Simulation summary

compound  system  theory  remark  A_iso(²⁹Si) [MHz]  anisotropic HF interaction constant b for ²⁹Si (defined by A∥ = a + 2b) [MHz]
Si  Se(Si), charge +1, spin 1/2, about Td symmetry, nucleus: Si with 4 Si at 2.36 Å, 5.92 Å from the atom with the most spin, mean of 24 alike  HSE06  the isotropic part lacks core polarization  -2.60  -0.09